hydrogen interstitial defect in amorphous In-Ga-Zn oxide of metal composition In:Ga:Zn = 1:1:4 (structure 4, 156 atoms per cell, E_F = E_C, μ = ½E(H2)) was studied in HSE06 (relaxed in HSE06) (remark: a learned potential made the glass; the activation energy is too high, to judge by measurements), where its E_f + E_m (lowest formation energy, long-range migration barrier), q = +1 equals 0.25 eV.